Calculated properties

RaRhF5 in Immm, orthorhombic | DFT-r2SCAN | EFG tensor eigenvalue Vzz for Ra -11.5 ×10²¹ V/m² | EFG asymmetry parameter η at the Ra site 0.88 | EFG tensor eigenvalue Vzz for Rh 16.3 ×10²¹ V/m² | EFG asymmetry parameter η at the Rh site 0.81